Formula	Symmetry	System	Theory	Remark	b(¹⁹⁵Pt) (A$_∥$ = a$_{iso}$ + 2b) [MHz]
diamond cubic Si	Fd-3m	Pt on Si's site next to S on Si's site, charge +1, spin 1/2, about C1 symmetry, nucleus: Pt with 3 Si at 2.33 to 2.35 Å and 1 S at 2.45 Å, part of the defect and with the most spin	DD-PBE0 on HSE06 geometries	transition-metal guests' couplings missed their lab check; the orbital term is left out, and may be large	262